Calculated properties

| crystal | space group | case | functional | molecular N2 adsorption energy (DFT, r2SCAN) [eV] |
|---|---|---|---|---|
| V7S8(10-12) slab | P3121 | - | r2SCAN | -1.18 |
| LaCoGa | Pnma | (101) surface | r2SCAN | -1.37 |
| LaRuSnH(0 0 1) slab | Pnma | - | r2SCAN | -0.25 |
| half-Heusler HfRhAs(1 1 0) slab | - | - | r2SCAN | -0.81 |
| Ca2Ir2Sn | C2/c | (11-1) surface | r2SCAN | -1.32 |
| Pr2Os3(0 0 1) slab | Immm | - | r2SCAN | -0.42 |
| Li24BeZn7P4(0001) slab | P3m1 | - | r2SCAN | -1.42 |
| Li24NiZn7P4(0001) slab | P3m1 | - | r2SCAN | -1.48 |
| Ta3GeSi5 | C2 | (201) surface | r2SCAN | -0.95 |
| HfCoP(2 1 0) slab | Pnma | - | r2SCAN | -0.95 |
| Ru2ZrAl(1 1 0) slab | Fm-3m | - | r2SCAN | -1.53 |
| Ac5RuS4(0 1 0) slab | C2/m | - | r2SCAN | -1.05 |
| epsilon carbide (Fe3C) | - | (10-11) facet | r2SCAN | -0.76 |
| LuCoSi(0 0 1) slab | P4/nmm | - | r2SCAN | -0.80 |
| PrOs2(1 0 0) slab | Ama2 | - | r2SCAN | -1.45 |
| Sr3Sn(0 0 1) slab | Pnma | - | r2SCAN | -1.90 |
| La2Ir5Ga2(01-111) slab | R-3m | - | r2SCAN | -0.74 |
| Li24CuZn7P4(0001) slab | P3m1 | - | r2SCAN | -0.99 |